First-principles data

BaLaNiO4 (space group I4mm); r2SCAN+U; perceptual lightness L*: 42; colour parameter a*: 6; CIE 1976 b* coordinate: -6; chroma (C*ab): 8
cubic Mg2Ni6BC (space group Fm-3m, #225); r2SCAN; perceptual lightness L*: 76; colour parameter a*: -2; CIE 1976 b* coordinate: 9; chroma (C*ab): 9
orthorhombic WMnRhIr (space group Pmmm, #47); r2SCAN; perceptual lightness L*: 84; colour parameter a*: -1; CIE 1976 b* coordinate: 0.00; chroma (C*ab): 1
cubic ScCoRuIn (space group F-43m, #216); r2SCAN; perceptual lightness L*: 76; colour parameter a*: -7; CIE 1976 b* coordinate: 13; chroma (C*ab): 15